DFT results

## wurtzite AlN with La on 33.3% of the cation sites, (0001) film at +3% biaxial strain, one quasi-random Al32La16N48 cell, single domain
DFT (LDA) results
remark: not checked against measurements
stiffness matrix element C11: 166 GPa
stiffness matrix element C12: 93 GPa
stiffness matrix element C13: 99 GPa
stiffness matrix element C33: 218 GPa
stiffness matrix element C44: 50 GPa

## Hf0.5Zr0.5O2 in the polar orthorhombic Pca2_1 phase, (101) film, +2% biaxial strain, Hf16Zr16O64 SQS cell, single domain, axis 1 = long axis, axis 3 ∥ P (fluorite reference)
DFT-PBEsol results
remark: not checked against measurements
stiffness matrix element C11: 318 GPa
stiffness matrix element C22: 383 GPa
stiffness matrix element C33: 368 GPa
stiffness matrix element C23: 117 GPa
stiffness matrix element C13: 91 GPa
stiffness matrix element C12: 109 GPa

## Ga-Y co-doped wurtzite AlN with 16.7% Ga and 16.7% Y on the cation sites, zero external stress, random alloy modelled by one Al32Ga8Y8N48 SQS, no domain walls
r2SCAN+rVV10 results
remark: not checked against measurements
stiffness matrix element C11: 307 GPa
stiffness matrix element C12: 139 GPa
stiffness matrix element C13: 116 GPa
stiffness matrix element C33: 294 GPa
stiffness matrix element C44: 90 GPa

## polar orthorhombic (Pca21) Hf0.5Zr0.5O2 with Fe on 12.5% of the cation sites and compensating vacancies on 3.12% of the O sites, cell and ions relaxed to zero stress, single Hf14Zr14Fe4O62 SQS cell, single-domain state, 1 along the long axis, 3 along P measured from the fluorite phase
DFT-PBEsol results
remark: not checked against measurements
stiffness matrix element C11: 297 GPa
stiffness matrix element C22: 338 GPa
stiffness matrix element C33: 340 GPa
stiffness matrix element C23: 116 GPa
stiffness matrix element C13: 88 GPa
stiffness matrix element C12: 116 GPa

## wurtzite-type GaN, (0001)-oriented film, ε = +1% (biaxial), monodomain
DFT (LDA) results
remark: not checked against measurements
stiffness matrix element C11: 349 GPa
stiffness matrix element C12: 122 GPa
stiffness matrix element C13: 96 GPa
stiffness matrix element C33: 387 GPa
stiffness matrix element C44: 98 GPa

## polar orthorhombic (Pca21) Hf0.5Zr0.5O2 with Sc on 3.12% of the cation sites and Ta on 3.12% of the cation sites, stress-free, one quasi-random Hf15Zr15ScTaO64 cell, single domain, axis 1 the long one and 3 along the polarization as counted from fluorite
DFT-HSE06 results
remark: not checked against measurements
stiffness matrix element C11: 359 GPa
stiffness matrix element C22: 412 GPa
stiffness matrix element C33: 403 GPa
stiffness matrix element C23: 131 GPa
stiffness matrix element C13: 100 GPa
stiffness matrix element C12: 137 GPa

## Pca2₁ Hf0.5Zr0.5O2 with 6.25% Ti on the cation sites, (111) film, -2% biaxial strain, Hf15Zr15Ti2O64 SQS cell, single domain, axis 1 = long axis, axis 3 ∥ P (fluorite reference)
DFT (LDA) results
remark: not checked against measurements
stiffness matrix element C11: 454 GPa
stiffness matrix element C22: 416 GPa
stiffness matrix element C33: 380 GPa
stiffness matrix element C23: 142 GPa
stiffness matrix element C13: 148 GPa
stiffness matrix element C12: 196 GPa

## wurtzite AlN alloyed with Lu at 50% of the cation sites, zero external stress, random alloy modelled by one Al24Lu24N48 SQS, no domain walls
r2SCAN+rVV10 results
remark: not checked against measurements
stiffness matrix element C11: 235 GPa
stiffness matrix element C12: 135 GPa
stiffness matrix element C13: 129 GPa
stiffness matrix element C33: 170 GPa
stiffness matrix element C44: 89 GPa

## wurtzite Al0.67Sc0.33N alloyed with Y at 16.7% of the cation sites, (0001) layer biaxially strained by -1%, one quasi-random Al24Sc16Y8N48 structure, one polar domain
DFT-PBEsol results
remark: not checked against measurements
stiffness matrix element C11: 248 GPa
stiffness matrix element C12: 150 GPa
stiffness matrix element C13: 130 GPa
stiffness matrix element C33: 161 GPa
stiffness matrix element C44: 85 GPa

## polar orthorhombic (Pca21) ZrO2 with Ti on 6.25% of the cation sites, (111) film at +2% biaxial strain, one quasi-random Zr30Ti2O64 cell, single domain, axis 1 the long one and 3 along the polarization as counted from fluorite
DFT-PBEsol results
remark: not checked against measurements
stiffness matrix element C11: 246 GPa
stiffness matrix element C22: 343 GPa
stiffness matrix element C33: 349 GPa
stiffness matrix element C23: 107 GPa
stiffness matrix element C13: 64 GPa
stiffness matrix element C12: 83 GPa

## wurtzite Al0.67Sc0.33N co-doped with 2.08% C and 2.08% O on the anion sublattice, zero external stress, random alloy modelled by one Al32Sc16CN46O SQS, no domain walls
DFT-PBEsol results
remark: not checked against measurements
stiffness matrix element C11: 296 GPa
stiffness matrix element C12: 150 GPa
stiffness matrix element C13: 131 GPa
stiffness matrix element C33: 185 GPa
stiffness matrix element C44: 98 GPa

## wurtzite Ga0.75Sc0.25N alloyed with In at 4.17% of the cation sites, zero external stress, random alloy modelled by one Ga34Sc12In2N48 SQS, no domain walls
DFT-r2SCAN results
remark: not checked against measurements
stiffness matrix element C11: 293 GPa
stiffness matrix element C12: 136 GPa
stiffness matrix element C13: 116 GPa
stiffness matrix element C33: 264 GPa
stiffness matrix element C44: 79 GPa

## polar orthorhombic (Pca21) Hf0.5Zr0.5O2 with La on 3.12% of the cation sites, Y on 3.12% of the cation sites and compensating vacancies on 1.56% of the O sites, stress-free, one quasi-random Hf15Zr15LaYO63 cell, single domain, axis 1 the long one and 3 along the polarization as counted from fluorite
DFT-HSE06 results
remark: not checked against measurements
stiffness matrix element C11: 348 GPa
stiffness matrix element C22: 383 GPa
stiffness matrix element C33: 384 GPa
stiffness matrix element C23: 123 GPa
stiffness matrix element C13: 102 GPa
stiffness matrix element C12: 133 GPa

## wurtzite Al0.75Sc0.25N with Ca on 2.08% of the cation sites and Si on 2.08% of the cation sites, stress-free, one quasi-random Al34Sc12SiCaN48 cell, single domain
DFT-HSE06 results
remark: not checked against measurements
stiffness matrix element C11: 324 GPa
stiffness matrix element C12: 144 GPa
stiffness matrix element C13: 128 GPa
stiffness matrix element C33: 250 GPa
stiffness matrix element C44: 103 GPa

## polar orthorhombic (Pca21) ZrO2 with Mg on 3.12% of the cation sites and Nb on 6.25% of the cation sites, cell and ions relaxed to zero stress, single Zr29Nb2MgO64 SQS cell, single-domain state, 1 along the long axis, 3 along P measured from the fluorite phase
DFT-r2SCAN results
remark: not checked against measurements
stiffness matrix element C11: 329 GPa
stiffness matrix element C22: 377 GPa
stiffness matrix element C33: 372 GPa
stiffness matrix element C23: 120 GPa
stiffness matrix element C13: 91 GPa
stiffness matrix element C12: 123 GPa

## wurtzite AlN with 16.7% Y on the cation sublattice, the Y atoms filling neighboring basal planes in turn, Al40Y8N48 supercell, zero stress, monodomain
r2SCAN+rVV10 results
remark: not checked against measurements
stiffness matrix element C11: 317 GPa
stiffness matrix element C12: 121 GPa
stiffness matrix element C13: 115 GPa
stiffness matrix element C33: 311 GPa
stiffness matrix element C44: 49 GPa